Calculated properties

Calculations on Ir₃Ge₄ (R3̄m) with GGA-PBEsol yield a DOS within ~0.2 eV of EF of 0.365 states/eV per atom. Calculations on Mg2Pt4B (Cmmm) (at 9 GPa) with HSE yield a DOS within ~0.2 eV of EF of 0.219 states/eV per atom. Calculations on WB4 (Immm) (+3.38% shear strain between [100] and [010]) with TM yield a DOS within ~0.2 eV of EF of 0.084 states/eV per atom, an energy relative to the unstrained structure of 9.124 meV atom⁻¹ and a shear stress of 10.23 GPa. With WC, we obtain for NbW₇ (P4/mmm) (under 16 GPa) a DOS within ~0.2 eV of EF of 0.374 states/eV per atom.